## the Σ13 (431)[-111] symmetric tilt grain boundary in CsCl-type RhAl
PBEsol + Landauer transport results
remark: the same calculation in r2SCAN missed its lab check on pure metals' clean boundaries
specific resistance: 5.11 fΩ m²
average probability of electron reflection: 68.7 %
conductance per area from the Landauer formula: 0.1344 ×10¹⁵ S/m²

## the Σ61 (954)[-111] symmetric tilt grain boundary in bcc Mo
r2SCAN + Landauer transport results
remark: this method missed its lab check; may not be converged
specific resistance: 0.715 fΩ m²
average probability of electron reflection: 46.1 %
conductance per area from the Landauer formula: 0.6444 ×10¹⁵ S/m²

## the (30-31)[1-210] symmetric tilt grain boundary in hcp Re
r2SCAN + Landauer transport results
remark: this method missed its lab check; may depend on the cell's size; may not be converged
specific resistance: 1.09 fΩ m²
average probability of electron reflection: 55.2 %
conductance per area from the Landauer formula: 0.5045 ×10¹⁵ S/m²

## asymmetric 35.4° grain boundary (1 -4 1)/(-11 -4 5) (Σ27) in bcc W
LAK + Landauer transport results
remark: the same calculation in r2SCAN missed its lab check; a form of nearly equal energy has another resistance
specific resistance: 1.66 fΩ m²
⟨R⟩ for electrons impinging from the (1 -4 1) grain: 56.2 %
⟨R⟩ for electrons impinging from the (-11 -4 5) grain: 54.5 %
conductance per area from the Landauer formula: 0.3344 ×10¹⁵ S/m²

## Σ99 (771)[1-10] symmetric tilt grain boundary in fcc Cu
PBEsol + Landauer transport results
remark: the same calculation in r2SCAN missed its lab check; may depend on the cell's size
specific resistance: 0.0812 fΩ m²
average probability of electron reflection: 8.68 %
conductance per area from the Landauer formula: 1.069 ×10¹⁵ S/m²

## pair of cubic L1_2 Al3Sc(111) leads joined through 15 × 10¹⁴ atoms cm⁻² of oxygen, listed bottom first, close-packed rows parallel across the junction, the two leads twinned
PBEsol + Landauer transport results
remark: the same calculation in r2SCAN missed its lab check on sharp joins of pure metals; an idealized interface; a lower structure may exist
specific resistance: 45.6 fΩ m²
average probability of electron reflection: 96.1 %
conductance per area from the Landauer formula: 0.02110 ×10¹⁵ S/m²

## the fcc Cu(111) / AlAu2-terminated P21/m AuAl(101) junction, listed from the bottom up, matched at 11:2 surface cells, strained by up to 2.1%, each crystal's close-packed rows turned from the last one's by 7°
PBEsol + Landauer transport results
remark: the same calculation in r2SCAN missed its lab check on sharp joins of pure metals; an idealized interface
specific resistance: 0.904 fΩ m²
mean electron reflectance for upward incidence from the lower Cu: 59.2 %
⟨R⟩ from the top AuAl side: 23.1 %
conductance per area from the Landauer formula: 0.4553 ×10¹⁵ S/m²

## fcc Cu/CsCl-type NiAl interface with (111)/(110) orientation, lower crystal first, 16:8 ratio of surface cells, max. strain 2.6%, 10° between close-packed directions of adjacent crystals
PBEsol + Landauer transport results
remark: the same calculation in r2SCAN missed its lab check on sharp joins of pure metals; an idealized interface
specific resistance: 0.397 fΩ m²
mean electron reflectance for upward incidence from the lower Cu: 32.0 %
⟨R⟩ from the top NiAl side: 28.0 %
conductance per area from the Landauer formula: 0.7559 ×10¹⁵ S/m²

## Σ19 (331)[1-10] symmetric tilt grain boundary in CsCl-type NiAl
PBEsol + Landauer transport results
remark: the same calculation in r2SCAN missed its lab check on pure metals' clean boundaries; a lower structure may exist
specific resistance: 0.859 fΩ m²
average probability of electron reflection: 47.5 %
conductance per area from the Landauer formula: 0.5526 ×10¹⁵ S/m²

## the Mo-rich antiphase boundary on (0 0 1) with displacement vector 1/3[0 0 -1] in C11b MoSi2
LAK + Landauer transport results
remark: the same calculation in r2SCAN missed its lab check on pure metals' clean boundaries; sensitive to the cell, as the crystal has few channels
specific resistance: 19.2 fΩ m²
average probability of electron reflection: 66.5 %
conductance per area from the Landauer formula: 0.03459 ×10¹⁵ S/m²

## fcc Cu(111) / bcc W(110) junction, lower crystal first, 10:8 ratio of surface cells, max. strain 1.2%, 6° between close-packed directions of adjacent crystals
LAK + Landauer transport results
remark: the same calculation in r2SCAN missed its lab check; an idealized interface
specific resistance: 3.79 fΩ m²
mean electron reflectance for upward incidence from the lower Cu: 81.8 %
mean electron reflectivity seen from the upper W: 71.6 %
conductance per area from the Landauer formula: 0.2022 ×10¹⁵ S/m²

## Mo-terminated A15 Mo3Al(001) / 8.2 O atoms per nm² / AlMo2-terminated A15 Mo3Al(001) junction, stack order bottom → top, close-packed rows ∥
LAK + Landauer transport results
remark: the same calculation in r2SCAN missed its lab check on sharp joins of pure metals; an idealized interface; a lower structure may exist
specific resistance: 2.88 fΩ m²
average probability of electron reflection: 62.6 %
conductance per area from the Landauer formula: 0.2174 ×10¹⁵ S/m²